DFT results

Formula & Symmetry & System & Theory & Remark & Result \\
\hline
4H-SiC & P6₃mc, no. 186 & Ca dopant on a C site, 4H, Ca displaced from the h C lattice site, +3 charge state, 1 unpaired electron, no free-carrier scattering, defect density 1×10²⁰ /cm³, directional average & HSE06 (partly with r2SCAN force constants) + T-matrix and Boltzmann transport & the same calculation in r2SCAN missed its lab check on dopants that give free carriers; the defect's scattering is probably a little low; leaves out scattering by the defect's spin or reorientation; may not be converged in the phonon mesh; rough, as its electronic state depends on the k-points & lattice thermal conductivity κ_L at 300 K including only the force-constant perturbation of the defect 136 W/m·K \\
bixbyite In2O3 & Ia-3 & Au on In's site, S6-symmetric In site, neutral, 1e20 defects/cm³ & HSE06 (partly with r2SCAN force constants) + T-matrix and Boltzmann transport & the same calculation in r2SCAN missed its lab check & κ_L (300 K, defect mass perturbation only) 11.8 W/m·K; lattice thermal conductivity κ_L at 300 K including only the force-constant perturbation of the defect 12.0 W/m·K \\
zinc-blende GeSi & F-43m, no. 216 & Mg dopant on a Si site, ordered supercell, q = 0, 2 unpaired spins, defect density 1e20 cm⁻³ & HSE06 (partly with r2SCAN force constants) + T-matrix and Boltzmann transport & the same calculation in r2SCAN missed its lab check; leaves out scattering by the defect's spin or reorientation; the change in the bonds probably reaches beyond the atoms calculated; rough, as its electronic state depends on the k-points; the real, disordered material conducts heat much less well & κ_L (300 K, defect mass perturbation only) 132 W/m·K; lattice thermal conductivity κ_L at 300 K including only the force-constant perturbation of the defect 42.3 W/m·K \\
rutile SnO2 & P42/mnm & Se on O's site, neutral, Se relaxed off the site, 1e20 defects/cm³ & PBEsol (partly with r2SCAN force constants) + T-matrix and Boltzmann transport & the same calculation in r2SCAN missed its lab check & κ_L (⊥ c, 300 K) 22.8 W/m·K; lattice thermal conductivity along the c axis at 300 K 32.9 W/m·K \\
α-Ga2O3 & R-3c & Mg on Ga's site, charge +1, no free-carrier scattering, 1e20 defects/cm³, averaged over directions & HSE06 (partly with r2SCAN force constants) + T-matrix and Boltzmann transport & the same calculation in r2SCAN missed its lab check on dopants that give free carriers; the defect's scattering is probably a little low & κ_ph at 300 K for a 20 nm phonon-boundary scattering length 5.09 W/m·K; κ_ph at 300 K for a 100 nm phonon-boundary scattering length 7.47 W/m·K; κ_ph at 300 K for a 1000 nm phonon-boundary scattering length 10.6 W/m·K \\
wurtzite ZnO & P6₃mc, no. 186 & Au dopant on a Zn site, charge state +1, off-center Au, free-carrier scattering neglected, defect concentration 1×10²⁰ cm⁻³, directionally averaged & PBEsol (partly with r2SCAN force constants) + T-matrix and Boltzmann transport & the same calculation in r2SCAN missed its lab check on dopants that give free carriers; the defect's scattering is probably a little low; sensitive to a small gap between the defect's levels & lattice thermal conductivity κ_L at 300 K including only the force-constant perturbation of the defect 35.6 W/m·K \\
wurtzite AlN & - & Pt dopant on an Al site, q = +1, S = 2/2, n_def = 1×10²⁰ cm⁻³, without phonon–carrier scattering, orientational average & HSE06 (partly with r2SCAN force constants) + T-matrix and Boltzmann transport & the same calculation in r2SCAN missed its lab check on dopants that give free carriers; the defect's scattering is probably a little low; leaves out scattering by the defect's spin or reorientation & lattice thermal conductivity κ_L at 300 K including only the force-constant perturbation of the defect 158 W/m·K \\
zinc-blende GaAs & F-43m & Ni on Ga's site, neutral, 3 unpaired electrons, 1e20 defects/cm³ & PBEsol (partly with r2SCAN force constants) + T-matrix and Boltzmann transport & the same calculation in r2SCAN missed its lab check; leaves out scattering by the defect's spin or reorientation; from a small supercell, whose images affect the defect strongly; sensitive to a small gap between the defect's levels & κ_ph at 300 K for a 20 nm phonon-boundary scattering length 5.47 W/m·K; κ_ph at 300 K for a 100 nm phonon-boundary scattering length 11.3 W/m·K; κ_ph at 300 K for a 1000 nm phonon-boundary scattering length 20.5 W/m·K \\
monoclinic HfO₂ & - & As dopant on an O site, 3-fold O site, q = +5, relaxed to an off-site As_i–V_O-like geometry, no phonon–carrier scattering, isotropic average & PBEsol (partly with r2SCAN force constants) + T-matrix and Boltzmann transport & the same calculation in r2SCAN missed its lab check on dopants that give free carriers; the defect's scattering is probably a little low; the host's anharmonic force constants fit less well than usual & κ_ph (T = 300 K, n_def = 1 × 10¹⁷ cm⁻³) 13.1 W/m·K; lattice thermal conductivity κ_L (300 K, 1e18 defects/cm³) 13.0 W/m·K; κ_L at 300 K with 1 × 10¹⁹ defects/cm³ 12.1 W/m·K; lattice thermal conductivity κ_L (300 K, 1e20 defects/cm³) 8.35 W/m·K; κ_L at 300 K with 1 × 10²¹ defects/cm³ 3.77 W/m·K \\
wurtzite GaN & P63mc & Pb on Ga's site, charge -1, no free-carrier scattering, 1e20 defects/cm³ & PBEsol (partly with r2SCAN force constants) + T-matrix and Boltzmann transport & the same calculation in r2SCAN missed its lab check on dopants that give free carriers; the defect's scattering is probably a little low & κ_L (⊥ c, 300 K) 72.9 W/m·K; lattice thermal conductivity along the c axis at 300 K 70.1 W/m·K \\
diamond (C) & - & substitutional Co atom, charge state -2, 3 unpaired electrons, free-carrier scattering neglected & r2SCAN + T-matrix and Boltzmann transport & this method missed its lab check on dopants that give free carriers; leaves out scattering by the defect's spin or reorientation & κ_ph (T = 300 K, n_def = 1 × 10¹⁷ cm⁻³) 2320 W/m·K; lattice thermal conductivity κ_L (300 K, 1e18 defects/cm³) 2160 W/m·K; κ_L at 300 K with 1 × 10¹⁹ defects/cm³ 1500 W/m·K; lattice thermal conductivity κ_L (300 K, 1e20 defects/cm³) 573 W/m·K \\
c-Si & - & Pd in an interstitial position, 1 × 10²⁰ neutral defects per cubic centimeter & PBEsol (partly with r2SCAN force constants) + T-matrix and Boltzmann transport & the same calculation in r2SCAN missed its lab check; rough, as an atom is too loosely held to be harmonic & κ_ph at 300 K for a 20 nm phonon-boundary scattering length 11.9 W/m·K; κ_ph at 300 K for a 100 nm phonon-boundary scattering length 22.6 W/m·K; κ_ph at 300 K for a 1000 nm phonon-boundary scattering length 34.0 W/m·K \\